First-principles data

* perovskite (CaTiO₃)_8 cell with 1 H inserted interstitially and In occupying 1 of the Ti positions, lowest arrangement found, stress-free, space group P1: r2SCAN+rVV10 (remark: not checked against measurements) effective number of neighbours coordinating titanium 5.6, largest deviation of Ti from its ideal lattice site 0.24 angstrom, mean distance between indium and its coordinating neighbours 2.124 angstrom, shortest In bond length 2.101 angstrom, effective number of neighbours coordinating indium 6, largest deviation of In from its ideal lattice site 0.05 angstrom
* cubic zinc-blende ZnO with Ti substituted on 4.17% of the cation sites and 4.17% of the cation sites left vacant for charge compensation, stress-free, one quasi-random Zn44Ti2O48 cell: r2SCAN+rVV10 effective number of nearest neighbors of Ti 3.8, average bond length l_av of Ti 1.821 angstrom, effective number of nearest neighbors of Zn 4.0, average bond length l_av of Zn 1.963 angstrom, effective number of nearest neighbors of O 3.8, average bond length l_av of O 1.953 angstrom
* polar orthorhombic (Pca21) ZrO2 with Ti on 12.5% of the cation sites, clamped to the polar phase's (001) plane at 0% biaxial strain, in its own lowest orientation, one quasi-random Zr28Ti4O64 cell: r2SCAN+rVV10 effective number of nearest neighbors of Ti 5.8, average bond length l_av of Ti 2.000 angstrom, effective number of nearest neighbors of Zr 6.7, average bond length l_av of Zr 2.139 angstrom, effective number of nearest neighbors of O 3.3, average bond length l_av of O 2.117 angstrom
* Ruddlesden-Popper Sr5Ti4O13 with 1 Hf for Ti in 2 formula units, stress-free, space group C2: r2SCAN+rVV10 (remark: not checked against measurements) effective number of neighbours coordinating titanium 6, largest deviation of Ti from its ideal lattice site 0.12 angstrom, mean distance between hafnium and its coordinating neighbours 2.053 angstrom, shortest Hf bond length 2.050 angstrom, effective number of neighbours coordinating hafnium 6, largest deviation of Hf from its ideal lattice site 0.01 angstrom